Simulation summary

At the r²SCANh level, AlGa7Ag8Se8S8 (No. 1) shows a calculated energy gap including spin-orbit interaction of 1.93 eV, a crystal density of 5.11 g/cm³ and an energy relative to competing phases of 9 meV atom⁻¹.

At the r²SCAN level, the (101) surface of FeMo5Ta6 (No. 71) shows a surface energy γ of 3.12 J/m².

According to r²SCAN+rVV10, Cd5TeSe4 (I-4) has a ΔH_f of -0.68 eV/atom.

At the RPBE level, the (001) surface of Mg6LaGe2 (No. 123) shows a RPBE ΔE_ads(*Cl) of -1.774 eV.

At the r²SCAN level, Cu4Ho3Ge4 (No. 71) shows a shear modulus of 76 GPa and a Young's modulus E of 186 GPa.

According to the study of a defect (r²SCAN, against HSE06's band edges), Pt incorporated on the Al sublattice in Al2Ag2SeS3 (No. 5) has a defect formation energy at mid-gap under the most favorable growth conditions of 2.66 eV.

According to r²SCAN+rVV10, InY3Se6 (No. 36) has a crystal density of 5.35 g/cm³, an energy relative to competing phases of 16 meV atom⁻¹ and a cohesive energy of 4.99 eV/atom.

According to r²SCAN, a dilute Ge solute in D03 Ta3W (Fm-3m) has a solution energy of Ge of -0.42 eV, a ΔH_sol(Ge) at saturation of 0.86 eV and a relaxation volume of the Ge solute of -2.8 Å3.